First-principles data

compound & symmetry & system & method & remark & result \\
\hline
oxygen vacancy in TiN(001)/amorphous Ta$_2$O$_5$/TiN(001) capacitor stack with 5.2 nm⁻² of additional oxygen & - & amorphous Ta$_2$O$_5$ region, 10.5 Å away from the last atomic plane of the electrode at interface 1, bonded to 2×Ta, 8.6×10¹³ cm⁻² & DFT-r2SCAN & one site in one model & charge state q(E$_F$ = E$_F$,electrode) 2 e; number of electrons transferred from the defect to the electrode (Bader) 0.59; smallest Ta-Ta separation across the vacancy 3.51 Å \\
adsorbed PH$_3$ on the Si-terminated (011) facet of IrSi (axes chosen so that b < a < c) & - & - & detailed balance with unit sticking on rev-vdW-DF2 & this method missed its lab check on binding energies & log10(k$_d$/s⁻¹) for desorption at 200 °C 4.4; log10(k$_d$/s⁻¹) for desorption at 300 °C 6.4; log10(k$_d$/s⁻¹) for desorption at 400 °C 7.8 \\
ferroelectric perovskite cadmium titanate & Pna2$_1$ & - & DFT-PBEsol & the same calculation in r2SCAN+rVV10 missed its lab check; the cell is polar, so this may be a frozen ferroelectric's response & low-frequency dielectric constant (at 0 K) 111 \\
HfZrO4 & Pc & Ag on Hf's site, an ordered alloy, in its lowest form at each charge & DFT-r2SCAN & not checked against measurements & charge-state transition level (−1/−2) referenced to the VBM 1.30 eV; pressure derivative of the (-1/-2) level position above the valence-band maximum 30 meV/GPa; d(E$_C$ − E$_T$)/dp, -1/-2 level -17 meV/GPa \\
amorphous InGaO_x (In/Ga = 3/1) & - & O atom (bonded to 2 In and 1 Ga; 3.98 Å from the defect) at an O vacancy (charge 0; the missing O was bonded to 1 In and 2 Ga; nearest metals Ga at 2.0 Å, In at 2.0 Å, Ga at 2.7 Å, Ga at 3.2 Å and In at 3.5 Å) & HSE06 on r2SCAN geometries & such values missed their lab check; a learned potential made the glass & nuclear quadrupole coupling constant C_Q of ¹⁷O -4.76 MHz \\
gaseous Nb(NtBu)(OH)3 & - & name: (tert-butylimido)trihydroxoniobium & binary-encounter-Bethe (BEB) theory on Hartree-Fock orbitals with an ωB97M-V threshold & not checked against measurements; Hartree-Fock's electronic state may differ from DFT's & total ionisation cross section σ$_{ion}$ for 70 eV electrons 21.2 Å²; total ionisation cross section σ$_{ion}$ for 100 eV electrons 21.2 Å²; total ionisation cross section σ$_{ion}$ for 200 eV electrons 17.5 Å²; total ionisation cross section σ$_{ion}$ for 500 eV electrons 10.6 Å²; total ionisation cross section σ$_{ion}$ for 1000 eV electrons 6.49 Å² \\
symmetric [1$\bar{1}$00] tilt GB on the (11$\bar{2}$7) plane in hcp Hf & - & - & DFT-PBEsol & the same calculation in r2SCAN missed its lab check; may depend on the cell's size & grain-boundary energy, γ$_{GB}$ 0.907 J/m^2 \\
O at the Σ5 [001] symmetric tilt grain boundary with (210) boundary plane in fcc Cu & - & interstitial occupancy, solute areal density of 3.5×10¹⁴ cm⁻² & LAK + Landauer transport & the same calculation in r2SCAN missed its lab check on pure metals' clean boundaries & segregation-induced change in GB specific resistance 0.477 fΩ m²; specific resistance 0.623 fΩ m²; mean reflection coefficient for electrons 41.8 %; area-normalized Landauer conductance 0.6714 ×10¹⁵ S/m² \\
bilayer of a-Al$_2$O$_3$ on top of a-InGaZnO$_4$ & - & O atom (bonded to 1 H at 0.99 Å, 1 Zn at 2.04 Å and 2 In at 2.22 to 2.30 Å; bonded to the added H; 2.9 Å into the amorphous InGaZnO4 from the interface) at an O vacancy with added NH (charge +2; 1.4 Å into the amorphous InGaZnO4 from the interface) in a stack & PBEsol ΔSCF on HSE06 geometries & atoms' shifts narrowly missed their lab check; one small model of the interface; includes a wider rearrangement of the stack; the passivant doesn't stay bonded at the defect & defect-induced shift in the O 1s binding energy of the same atom 1.50 eV; initial-state contribution to the O 1s core-level shift relative to the same atom without the defect 0.94 eV; ΔE$_B$^final(O 1s), screening term only, vs. the same atom without the defect 0.56 eV \\
monoclinic ZrO2 & P21/c & Re on Zr's site, net spin 2 μB at charge +1 and 3 μB at charge 0 & DFT-r2SCAN & a lower electronic state was found; such energies were too low in their lab check & classical (Franck-Condon) emission energy for radiative electron capture at charge +1 0.28 eV; optical ionization energy (vertical) for electron detrapping from charge 0 3.03 eV \\
gas-phase dissociation BCl2(OSiH3)⁺ → BCl2 + SiH3O⁺ (rearranged) & - & - & ωB97M-V//ωB97X-D3(BJ) & not checked against measurements & dissociation energy at 0 K 1.91 eV \\
amorphous InGaZnO_x (In/Ga/Zn molar ratio 2/1/1) & - & Zn atom (bonded to 4 O; 3.69 Å from the defect) at an O vacancy holding one H (charge -1; as H on metal; the missing O was bonded to 1 In, 1 Ga and 2 Zn; nearest metals In at 1.8 Å, Zn at 2.0 Å, Zn at 2.3 Å, Ga at 2.7 Å and Ga at 3.5 Å) & HSE06 on r2SCAN geometries & such values missed their lab check; a learned potential made the glass; it may ionize in a larger cell; metals trap two of the electrons, and in HSE06 such forms are almost never as stable as charge +1 & C_Q (e²qQ/h) of ⁶⁷Zn 17.9 MHz \\
inward diffusion of N at the Si-terminated MnP-type RhSi(011) surface & - & axes b < a < c, 1.3 N atoms/nm², from its most stable site on the surface to that up to 2.15 Å deep & BEEF-vdW + harmonic transition-state theory on rescaled rev-vdW-DF2 geometries and vibrations & not checked against measurements & log₁₀ k (T = 200 °C, k in s⁻¹) -4.2; log₁₀ k (T = 300 °C, k in s⁻¹) -1.3; log₁₀ k (T = 400 °C, k in s⁻¹) 0.8 \\
amorphous In-Ga-Zn oxide (In:Ga:Zn = 3:1:1) & - & Ga atom (neighbours O at 1.82, 1.84 and 1.94 Å; H at 1.56 Å; nearest metal In at 3.05 Å; 1.56 Å from the defect) at interstitial H (charge -1; as H on metal; nearest metals Ga at 1.6 Å, Ga at 2.1 Å, Ga at 3.1 Å, In at 3.2 Å and In at 3.2 Å) & LAK on r2SCAN geometries & such values missed their lab check; a learned potential made the glass; usually not the lowest form at this charge & ⁷¹Ga NMR quadrupolar coupling parameter C_Q 24.5 MHz; η$_Q$ 0.58 \\
acetylacetone (enol) adsorbed on bare monoclinic HfO2(001) & - & molecular adsorbate, areal density 0.95 nm⁻² & RPBE-D3//r2SCAN+rVV10 & the surface is metastable, as it has a lower form; at best metastable, as a reacted form is lower in r2SCAN+rVV10; a bond of the surface opens & E$_{ad}$ (negative values indicate attraction to the surface) -1.81 eV \\
InF3(01-12) & - & reaction In* + 3 F* + 3 HCOOH(g) → In vacancy + In(HCOO)3(g) + 3 HF(g) at a top In atom (originally bonded to 6 F), 1.17 nm² cell & HSE06-D3(BJ)//r2SCAN+rVV10 & r2SCAN+rVV10 missed its lab check on which materials etch & net reaction energy per atom removed 3.48 eV \\
amorphous InZnO_x (In/Zn = 1/2) & - & O atom (bonded to 3 In and 1 Zn; 4.00 Å from the defect) at interstitial H (charge -1; as a hydroxyl; nearest metals Zn at 2.5 Å, Zn at 2.5 Å, Zn at 2.6 Å, Zn at 2.6 Å and In at 2.7 Å) & HSE06 on r2SCAN geometries & such values missed their lab check; a learned potential made the glass; it may ionize in a larger cell; metals trap two of the electrons, and in HSE06 such forms are almost never as stable as charge +1; the sign means little, as η is near 1 & nuclear quadrupole coupling constant C_Q of ¹⁷O -2.37 MHz \\
low-density a-InGaZnO$_4$ (ρ = 5.53 g/cm³) & - & Zn atom (bonded to 4 O at 1.93 to 2.11 Å), non-defective cell, melt-quench realization 6 & LAK on r2SCAN geometries & such values missed their lab check; a learned potential made the glass & C_Q (e²qQ/h) of ⁶⁷Zn 26.1 MHz \\
bare bixbyite In2O3(111) & - & Cl atom (bonded to 2 In of the surface) of reacted SiMe3Cl (split into C3H9Si (on O) and Cl (on In)), coverage 0.56 per nm² & HSE06 ΔSCF on r2SCAN+rVV10 geometries & not checked against measurements; other products may be lower & Cl 2p3/2 binding energy shift relative to Cl bonded to Si in gas-phase trimethylchlorosilane -1.81 eV \\
SiO$_2$/RuAl(110) interface with a thin melt-quenched SiO$_2$ layer on CsCl-type RuAl & - & film areal density 39×10¹⁴ cm⁻², averaged over 2 structural models, A = 101 Å² & DFT-r2SCAN & not checked against measurements; a learned potential made the layer & k∥-conserving fraction of electron reflection 0.47; probability of electron reflection into another band 0.44 \\
amorphous Ta$_2$O$_5$ with 4.7 OH/nm² & - & reaction Ru(tmm)(CO)3 → Ru(tmm)(CO)2* + CO (Ru(tmm)(CO)3 = tricarbonyl(trimethylenemethane)ruthenium) at a full inhibitor layer of trimethoxy(propyl)silane (bound by Si(nPr)(OMe)3 + H* → SiC5H13O2* + CH4O; 1.6 per nm²), at a gas pressure of 10 Pa, in a 1.27 nm² simulation cell & transition-state theory on optB88-vdW//r2SCAN+rVV10 & not checked against measurements; one patch of a glass that a learned potential made; the slab has a lower form; with estimated vibrations & k$_B$ T² d ln k$_{des}$/dT for the gaseous product at 250 °C 0.30 eV; log10[k$_{des}$(product) (s⁻¹)] at 250 °C 11.5 \\
Zn-Hf co-doped wurtzite AlN with 12.5% Zn and 12.5% Hf on the cation sites & - & zero stress, single Al$_{36}$Zn$_6$Hf$_6$N$_{48}$ SQS, homogeneous polarization switching via the nonpolar h-BN-like phase & DFT-r2SCAN & not checked against measurements & energy barrier for polarization reversal 175.6 meV per formula unit; end-point energy difference of the switching path (final minus initial) at fixed dopant arrangement -7.7 meV per formula unit; spontaneous polarisation along c, taken as half the switched charge 121.7 μC/cm2 \\
Ru_4 on single-layer MoSe$_2$ & - & best structure from the search, no reaction with the substrate & rev-vdW-DF2 & the same calculation in r2SCAN+rVV10 missed its lab check & energy per atom to break the cluster up completely into isolated adatoms on the surface 1.35 eV; adatom detachment energy (one atom, final state an isolated adatom) 2.62 eV; energy per atom relative to the bulk metal 3.01 eV; average binding energy per atom of the supported cluster, free-atom reference (positive = bound) 4.15 eV \\
reaction Ti(CH3CH(CH3)O)(NH2)* → Ti(CH3CH(CH3)O)(NH)* + H* on N/Ti-terminated TiN(100) & - & - & r2SCAN+rVV10//rev-vdW-DF2 & the same calculation in rev-vdW-DF2 missed its lab check; the barrier may be too low, as DFT didn't follow the whole path & activation barrier relative to the adsorbed reactant 0.88 eV \\
cyclo[CH(Si)CHCHCHCH] adsorbed on Mo/Si-terminated tetragonal MoSi2(110) & - & - & r2SCAN+rVV10//rev-vdW-DF2 & the same calculation in rev-vdW-DF2 missed its lab check & formation energy referenced to gas-phase SiH$_4$, CH$_4$ and H$_2$ 5.43 eV \\
self-trapped holes (a peroxide at charge +2) in amorphous In-Ga oxide (In:Ga = 2:1) & - & charge +2, as a peroxide ion, with O bonded to Ga at 1.92 Å, In at 2.37 Å, and O bonded to Ga at 1.91 Å & DFT-r2SCAN & a learned potential made the glass & length of the O-O bond 1.495 Å; wavenumber of the highest harmonic normal mode of the defect in a frozen host 860 cm-1; mean QTAIM charge of those O atoms -0.72 e \\
gas-phase reaction Al(C2H5)F2 → AlF2 + C2H5 & - & - & a collision-limit estimate on ωB97M-V//PBE0-D3(BJ) with Lindemann falloff & not checked against measurements & decadic logarithm of the maximum rate coefficient in s⁻¹ at 300 °C in 100 Pa of N$_2$ -11.8 \\
Co & P63/mmc & free-standing 0.99 nm thick (0001) film, 5 atomic layers, 300 K, current along [1-100] & RPBE on rescaled PBEsol geometries & not checked against measurements; a lower magnetic state may have been missed & ballistic conductance per unit width G/W 15.8 G₀/nm; specific ballistic conductance G$_b$/A 1.20 ×10¹⁵ S/m²; conductance per unit cross section relative to bulk in the ballistic limit 1.16; electrical conductivity normalized to the bulk value for the same constant relaxation time 1.18; percentage of ballistic conductance carried by majority-spin electrons 40 % \\
(101) face of low cristobalite (SiO$_2$) bearing 4.9 F atoms per nm² & - & etch step (*O)SiF3 + HF(g) + HF(g) → *OH + HF(g) + SiF4(g) (HF breaking the last Si-O back bond, with a second HF as the proton's relay; once the site has reacted with 2 HF), simulation box with 1.63 nm² in-plane area & HSE06-D3(BJ)//r2SCAN+rVV10 with a CCSD(T) cluster correction & not checked against measurements; a lower adsorbed state, with the proton already passed, may exist & energy change on co-adsorbing the two unreacted molecules (negative means bound) -0.80 eV \\
rutile-type TiO$_2$ with 1 Sc on the Ti sublattice and 1 Cl on the O sublattice per 8-formula-unit cell & - & most stable configuration found, cell and ions fully relaxed, Cm symmetry, ideal rutile axes (a ≤ b) & r2SCAN+rVV10 & this method missed its lab check; the cell is polar, so this may be a frozen ferroelectric's response; undoped rutile TiO2 comes out much too soft & wavenumber of the soft transverse optical phonon polarised along a 50 cm-1; soft-mode frequency along the b axis 50 cm-1; soft-mode wavenumber along c 138 cm-1; fractional soft-mode contribution to ε$_{ion}$ along a 0.45; relative weight of the soft mode in the phonon part of the permittivity (E ∥ b) 0.36; proportion of the ionic dielectric response along c arising from the soft phonon 0.21 \\
gaseous CuCl(PF3) & - & name: chloro(trifluorophosphine)copper & binary-encounter-Bethe (BEB) theory on Hartree-Fock orbitals with an ωB97M-V threshold & not checked against measurements; Hartree-Fock's electronic state may differ from DFT's & ⟨σ$_{ion}$ v⟩ for Maxwellian electrons at kT_e = 2 eV 2.5e-16 m³/s; ⟨σ$_{ion}$ v⟩ for Maxwellian electrons at kT_e = 3 eV 1.9e-15 m³/s; ⟨σ$_{ion}$ v⟩ for Maxwellian electrons at kT_e = 5 eV 1.2e-14 m³/s; ⟨σ$_{ion}$ v⟩ for Maxwellian electrons at kT_e = 10 eV 6.3e-14 m³/s \\
monoclinic RuSc$_2$Si$_2$ & C2/m & r2SCAN-relaxed structure, b < c < a & r2SCAN + Boltzmann transport with a constant relaxation time & this method missed its lab check on Hall coefficients for a constant mean free path; a component's sign depends on the scattering that is assumed; so anisotropic that a polycrystal's value can lie far from the mean & orientation-averaged normal Hall coefficient at 295 K (low field, negative for n-type conduction) 6.89 ×10⁻¹⁰ m³/C \\